DFT results

Task: estimate the LDA result for Al4Se3SCl4 (P3m1, #156).
Answer: volume 23.9 Å³/atom

Q: What does PBEsol give for BeSiP2 (Pna21, #33)?
A: The effective mass of electrons is 0.34 mₑ.